Computed values

Q: What does r2SCAN give for Ag2Te2O7 in Imma (+1.5% biaxial strain in the (001) plane)?
A: The average in-plane stress (tensile positive) is 3.334 GPa.

Q: What does MACE-MPA-0 (machine-learned potential) give for Al$_3$BN$_6$Sc$_2$ in No. 146 (+3% biaxial strain in the (0001) plane)?
A: The average in-plane stress (tensile positive) is 6.824 GPa.

Q: What does PBEsol give for ordered Sn$_3$Te$_{0.5}$Se$_{0.5}$ in No. 25 (+1.6% biaxial strain in the (010) plane, other dimensions held)?
A: The average in-plane stress (tensile positive) is 1.900 GPa.

Task: estimate the r2SCAN result for intermetallic MnPt$_2$Al in No. 65 (+2% biaxial strain in the (010) plane) (remark: not the ground state).
Answer: average in-plane stress (tensile positive) 3.341 GPa

Task: estimate the r2SCAN result for In6N4PAs in P3m1 (+2% biaxial strain in the (0001) plane).
Answer: average in-plane stress (tensile positive) 3.138 GPa

Task: estimate the r2SCAN result for BaHfAsPO8 in Cm (+2.4% biaxial strain in the (100) plane).
Answer: average in-plane stress (tensile positive) 3.610 GPa

Task: estimate the r2SCAN result for the gold copper oxide AuCuO in No. 11 (+1% biaxial strain in the (100) plane, other dimensions held).
Answer: average in-plane stress (tensile positive) 2.283 GPa

Q: What does r2SCAN give for Ba3SrCu4O8 in Cm (+2% biaxial strain in the (010) plane)?
A: The average in-plane stress (tensile positive) is 3.311 GPa.